First-principles data

PBE0-D3(BJ)/SMD//B3LYP-D4 predicts that Si–N bond scission by NH4⁺/HF2⁻ in water for the Si(NH2)2(OH)-NHSiH3 cluster model of silicon nitride (with 3 extra water molecules treated explicitly, 1 mol L⁻¹ preassembled etchant, via an associative pathway) (remark: this method missed its lab check; probably overstates the barrier, as another protonated group would leave first; ωB97M-V's Si-N barriers are far below those from measured etch rates) has a ΔG‡(25 °C, largest rise from reactants or any earlier minimum) of 46.0 kJ mol⁻¹ and a log10 of the per-bond transition state theory rate in s⁻¹ at 25 °C with 1 M preformed etchant complex of 4.7.
transition-state theory on rev-vdW-DF2//r2SCAN+rVV10 gives the reaction C4H10N* → C4H8 + NH2* at a full inhibitor layer of butylamine (bound by BuNH2 → C4H10N* + ½ H2; 6.1 per nm²) on pristine W(110) (surface cell area 1.48 nm²) (remark: r2SCAN+rVV10 missed its lab check on layers' densities and losses; the loss may only thin the layer; with estimated vibrations) a log10(r_net / s⁻¹) per site at 150 °C, competing reactions neglected of -7.3, a log10(r_net / s⁻¹) per site at 250 °C, competing reactions neglected of -3.4, a log10(r_net / s⁻¹) per site at 350 °C, competing reactions neglected of -0.8 and a log10(r_net / s⁻¹) per site at 450 °C, competing reactions neglected of 1.1.
transition-state theory on CCSD(T)//PBE0-D3(BJ) gives the gas-phase reaction AsH2(tBu) + H2O → AsH2(OH) + isobutane (remark: not checked against measurements; the barrier from the reactants' complex may be much higher) a common logarithm of the pseudo-unimolecular rate constant in s⁻¹ at 200 °C with the co-reactant at 100 Pa of -27.9, a common logarithm of the pseudo-unimolecular rate constant in s⁻¹ at 300 °C with the co-reactant at 100 Pa of -22.6 and a common logarithm of the pseudo-unimolecular rate constant in s⁻¹ at 400 °C with the co-reactant at 100 Pa of -18.8.
HSE06 predicts that an O vacancy in amorphous In-Ga oxide (In:Ga = 1:2) (remark: a learned potential made the glass; not checked against measurements; the RPA puts such levels lower in energy) has a standard deviation among samples of the (+2/0) adiabatic transition level, each charge's most stable site of 0.09 eV.
r2SCAN-D4//PBE0-D3(BJ) gives the gas-phase reaction BH2(NMe2) → BH2 + NMe2 (remark: not checked against measurements) an enthalpy of bond dissociation at 298 K of 523.4 kJ mol⁻¹.
PBE0-D3(BJ)//ωB97X-D3(BJ) gives the reaction Ga(SiCl3)Cl2(g) → GaCl2(g) + SiCl3(g) (remark: not checked against measurements) a BDE(0 K) of 2.76 eV.
scalar-relativistic r2SCAN gives an isolated C⁰–W⁰ atom pair (lowest state found, V(r)/(Z_1Z_2e²/4πε_0r)) (remark: not checked against measurements) a Coulomb screening factor for atoms 0.5 Å apart of 0.0527, a Coulomb screening factor for atoms 0.6 Å apart of 0.0352 and a Coulomb screening factor for atoms 0.7 Å apart of 0.0234.
r²SCAN predicts that oxygen interstitial (O_i) in amorphous Ga-Zn oxide with Ga:Zn = 1:2 (at a site where it rests at charge 0 as a peroxide ion, with O bonded to Zn at 1.97 Å, Ga at 2.21 Å, Zn at 2.24 Å, and O bonded to Zn at 1.93 Å, Zn at 2.00 Å) (remark: a learned potential made the glass; not checked against measurements, and a related check on crystals missed; the RPA puts such levels lower in energy; one site in one model; includes a lasting rearrangement of the glass) has a (0/-2) charge transition level below the CBM of 0.92 eV.
ωB97M-V/SMD//B3LYP-D4 with no outer waters predicts that [HfCl3(OH)2(H2O)]- in aqueous media (octahedral, spin multiplicity 1) has an IAO-derived charge on the hafnium atom of 1.40 e, a ⟨q_IAO⟩ of the Cl ligands of -0.57 e, an average IAO charge per hydroxide ligand of -0.44 e, an IAO-derived charge of the aquo ligand of 0.18 e and a charge of the most positive hydrogen atom in the intrinsic atomic orbital basis of 0.439 e.
r²SCAN predicts that Al substituting for Cu at the coincidence interface of Al-terminated θ-CuAl2(001) with O-terminated α-quartz SiO2(0001) (substituting on the most compressed Cu site, one antisite atom per 1.08 nm², matched at 3:5 surface cells, rotated by 15°, SiO2 strained by 3.5% and -0.4%) (remark: not checked against measurements; an idealized interface, with no sites tried inside the SiO2; the partner has distorted) has a segregation energy E_seg (zero: solute substituting in bulk CuAl2, negative: bound) of 0.73 eV.
PBEsol on rescaled r2SCAN geometries (VASP) predicts that As_Ge at the (111) extrinsic stacking fault in Ge (Fd-3m, no. 227) (defect charge of +1) (remark: not checked against measurements) has a segregation energy at the site closest to the fault plane (negative = bound) of -0.010 eV and a segregation energy at the lowest-energy site near the fault (negative = bound) of -0.033 eV.
r²SCAN gives an O vacancy (charge +1; the missing O was bonded to 2 Ga and 1 Zn; nearest metals Ga at 1.9 Å, Ga at 1.9 Å, Zn at 2.6 Å, Ga at 3.1 Å and Ga at 3.3 Å) in Ga-Zn-O in the amorphous phase (Ga:Zn at. ratio 5:1) (remark: not checked against measurements; a learned potential made the glass; this form is never the stable one in HSE06) a square root of the second central moment of the full EPR spectrum due to In, Ga and H hyperfine interactions of 41.3 mT, a standard deviation σ of the entire In, Ga and H hyperfine pattern in ESR after removing the nucleus with the largest contribution of 27.2 mT and a PR_spin (fraction of cell, ≈170 atoms) of 0.048.
r2SCAN on r2SCAN+rVV10 geometries predicts that a surface Al atom (bonded to F and 3 N; 1.8 Å below the adsorbate-free surface's top heavy atom; Al-F 1.80 Å, Al-N 1.88 Å) beside reacted HCl (split into Cl (on Al) and H (on F)) on (0001)-oriented AlN with three-quarters of a monolayer of fluorine atoms, referenced to the topmost aluminum layer (areal coverage of 1.00 per square nanometer) (remark: the slab has an unscreened polarization field; other products may be lower) has an atoms-in-molecules (AIM) charge on Al in the ground state of 2.43 e and a final-state Bader charge of Al, including the core-hole charge of 2.75 e.
HSE06 predicts that ZrCuGa (P6_3/mmc, no. 194) (remark: not checked against measurements; the lattice has imaginary phonons at 295 K in one or more functionals) has a ballistic-limit conductance per cross-sectional area, current crossing the (0001) plane of 0.611 ×10¹⁵ S/m², a ballistic-limit conductance per cross-sectional area, current crossing the (10-10) plane of 0.552 ×10¹⁵ S/m², a ballistic-limit conductance per cross-sectional area, current crossing the (11-20) plane of 0.566 ×10¹⁵ S/m², a ballistic-limit conductance per cross-sectional area, current crossing the (10-11) plane of 0.614 ×10¹⁵ S/m² and an average Sharvin conductance per unit area over all plane orientations of 0.613 ×10¹⁵ S/m².
ωB97M-V//ωB97X-D3(BJ) predicts that gaseous NF3 (name: nitrogen trifluoride) has a F 2p weight in the added electron's orbital for the strongly elongated anion of 84 %, a N 2p weight in the added electron's orbital for the strongly elongated anion of 14 % and a root-mean-square radius of the extra electron's orbital in the much stretched anion of 1.2 Å.
DD-PBE0 on HSE06 geometries predicts that the B-In pair (B_{Si}–In_{Si}) in Si (charge -1, spin 1/2, about C3v symmetry, nucleus: Si with 4 Si at 2.36 Å, 5.69 Å from the atom with the most spin, mean of 3 alike) has a local spin population from Voronoi analysis of 0.013 electrons.
PBEsol ΔSCF on r2SCAN+rVV10 geometries predicts that a surface N atom (bonded to 2 H and 2 Si; donating an H bond to N, donating an H bond to O; 2.1 Å below the adsorbate-free surface's top heavy atom) beside reacted hexafluoroacetylacetone (enol) (split into C5HF6O2 (with no bond to the surface) and H (on N)) on amorphous Si2N2O with 1.7 NH2, 3.4 OH and 3.4 NH per nm² (areal coverage of 0.85 per square nanometer) (remark: its lab check passed, but had no case like this; one small patch, and a learned potential made the glass; the surface is metastable, as it has a lower form; other products may be lower) has a N 1s binding energy (referenced to the vacuum level of the adsorbate-free surface, calibrated to one measured line) of 404.04 eV and a ΔE_B(N 1s) relative to the substrate line of 1.75 eV.
r2SCAN+rVV10 gives TiO2:Al (rutile, 2 Al_Ti + 1 V_O in 8 f.u.) (coherent epitaxial (100) film on RuO2, most stable of the arrangements tested, P1 structure, in the ideal rutile frame) (remark: not checked against measurements; functionals give different space groups; undoped rutile TiO2 comes out much too soft; includes local shifts around the defects) a mean polar displacement Δ_Ti along a of 0.036 Å, an average Ti polar off-centering along b of 0.037 Å and an average Ti polar off-centering along c of 0.105 Å.
r2SCAN+rVV10 gives O-substituted TiN(100) (8.4 N per nm² replaced, starting from the bare surface) (0.71 nm² supercell) a number of cleaved back bonds in the supercell of 0.0.
ωB97M-V/C-PCM//B3LYP-D4 gives aqueous-phase Si–H bond breaking induced by HF2⁻ in the Si(GeH3)3–H cluster representing SiGe (3 added explicit waters, c(etchant) = 1 mol/L, along the associative path) (remark: this method missed its lab check) a ΔG‡(25 °C, largest rise from reactants or any earlier minimum) of 93.4 kJ mol⁻¹ and a log10 of the Eyring rate constant per bond (s⁻¹) at 25 °C and 1 M etchant of -3.6.
optB88-vdW//r2SCAN+rVV10 gives the reaction Ru(EtCp)2 → Ru(EtCp)* + EtCp* (Ru(EtCp)2 = bis(ethylcyclopentadienyl)ruthenium) at a full inhibitor layer of 3-hexyne (bound by hexyne → C6H9* + ½ H2; 3.3 per nm²), less one molecule per cell, on pristine Mo(110) (surface cell area 1.54 nm²) (remark: not checked against measurements; a spectator ligand has slipped on or left its metal; the inhibitors move aside, over an unknown barrier) a reaction energy from the separated reactants to the adsorbed products of 0.67 eV.
RPBE//rev-vdW-DF2 predicts that the reaction CH2N* → CH2* + N* on Al-terminated θ-CuAl2(001) has a barrier height from the adsorbed reactant to the transition state of 1.10 eV.
LAK on r2SCAN geometries gives an O atom (bonded to 1 In, 1 Ga and 1 Zn; 3.69 Å from the defect) at interstitial H (charge -1; as a hydroxyl; nearest metals Zn at 2.4 Å, Ga at 2.4 Å, Zn at 2.5 Å, In at 2.7 Å and In at 2.8 Å) in amorphous InGaZnO4 (a-InGaZnO4) (remark: such values missed their lab check; a learned potential made the glass; metals trap two of the electrons, and in HSE06 such forms are almost never as stable as charge +1) a ¹⁷O quadrupole coupling C_Q (eQV_zz/h) of 4.67 MHz.
rev-vdW-DF2 predicts that the dissociation of adsorbed Al(N(CH3)2)Br2 into adsorbed AlBr2 and adsorbed N(CH3)2 on Al/Sc-terminated Al3Sc(111) (remark: this method puts whole depositions too far uphill) has an energy change of the surface reaction, each species adsorbed on its own of 0.33 eV.